Compound	Space group	Method	Width of the photon-energy interval showing hyperbolic behaviour [eV]	Chroma C*	L* value	Color coordinate a*	b* value	Minimum plasma energy over polarizations [eV]
Rh$_{7}$Pt$_{2}$	C2/m, monoclinic	r2SCAN meta-GGA	0.00	3	92	0.00	3	8.15